a 180° domain wall on the (010) plane of Pca2_1 Hf₀.₅Zr₀.₅O₂ (with the tetragonal pattern reversed and the polar layers in register, which is locally Pbca, cations ordered in planes that alternate along c, at +2% biaxial strain across the polar axis) was studied in LDA on r2SCAN+rVV10 geometries (remark: not checked against measurements), where its EDW equals -2.5 mJ/m² and its barrier for the whole wall to move one step with oxygen crossing the cation plane equals 227.5 mJ/m².
a 180° domain wall on the (010) plane of Pca2_1 ZrO₂ (with the tetragonal pattern reversed and the polar layers shifted by half a cell, strained across the polar axis by -3% along a and 0% along b) was studied in DFT-PBEsol (remark: not checked against measurements), where its EDW equals 164.3 mJ/m², its barrier to translate the whole wall by one step with each O remaining in its original cation tetrahedron equals 213.6 mJ/m² and its polarization step across the wall, oxygen staying in its cation tetrahedron equals 116.7 μC cm⁻².